{"formula": "Ga3Al3P5As", "sg": "Pmm2", "xc": "LDA", "computed minimum direct band gap [eV]": 1.403}
{"formula": "ZnO", "sg": "P42/mnm", "xc": "LDA", "incompressibility [GPa]": 146, "expt.": "ZnO (wurtzite, P63mc): bulk modulus = 144 GPa (Voigt average from measured single-crystal stiffnesses)"}
{"formula": "NbSi3C2Ge2", "sg": "Cm", "xc": "GFN1-xTB (tight binding)", "density of states within about 0.2 eV of the Fermi energy [states/eV per atom]": 0.803, "G_H [GPa]": 38.33, "isotropic Young's modulus in the Voigt–Reuss–Hill (VRH) scheme [GPa]": 101.2, "Poisson's ratio ν_H in the Hill approximation": 0.321, "speed of sound (longitudinal, polycrystalline) [km s⁻¹]": 5.568, "transverse acoustic velocity v_T in polycrystalline form [km s⁻¹]": 2.861}
{"formula": "ZrAg", "sg": "R-3m", "xc": "LDA", "ΔH_f [eV per atom]": 0.04}
{"formula": "Co5Pd2", "sg": "C2/m", "xc": "LDA", "density of states within about 0.2 eV of the Fermi energy [states/eV per atom]": 1.072, "electron spin polarization in an energy window around E_F [%]": -67.02, "maximum local spin moment [μB]": 1.749}
{"formula": "NdS", "sg": "Fm-3m", "case": "biaxial ε_∥ = +2%, (001) plane", "xc": "r2SCAN", "remark": "doubtful: the cells may be in different spin or electronic states, so their differences needn't come from the stated change", "net magnetization [μB per atom]": 1.81}
{"formula": "AlBCTe", "sg": "P3m1", "xc": "rVV10", "wavenumber of the lowest-lying optical phonon at the Brillouin zone centre (negative if imaginary) [1/cm]": -79.04}
{"formula": "Hf2MnCo", "sg": "I4/mmm", "xc": "SevenNet-l3i5 (machine-learned potential)", "ΔE relative to the P4/mmm ordered structure (33% unlike pairs) [meV atom⁻¹]": 32.29}
{"formula": "Ba2SnTiO6", "sg": "P4mm", "xc": "PBE", "energy per atom referenced to the Amm2 structure [meV atom⁻¹]": -2.36}
{"formula": "Hg2SSe", "sg": "P3m1", "xc": "PBEsol", "cell volume per atom [Å³ per atom]": 27.2}
{"formula": "HfMoC2", "sg": "R-3m", "xc": "PBE", "density of states within about 0.2 eV of the Fermi energy [states/eV per atom]": 0.314, "average v_F [10⁵ m/s]": 5.175}
{"formula": "ordered GaTe0.5Se0.5", "sg": "Pbcm", "xc": "PET-MAD-S 1.6 (machine-learned potential)", "ΔH_f [eV per atom]": -0.36}